molecular H2 at an interstitial site in a-InGaZnO4 generated with a cooling rate of 3 K/ps / r²SCAN (remark: a learned potential made the glass; not checked against measurements) / site-to-site standard deviation of the lowest barrier for splitting H2 into one metal-bonded hydrogen and a hydroxyl group in a single hop (sites beside voids, charge 0) 0.24 eV / standard deviation σ over sites neighbouring voids of the smallest energy barrier for H2 to reach another site in one jump in the 0 charge state 0.38 eV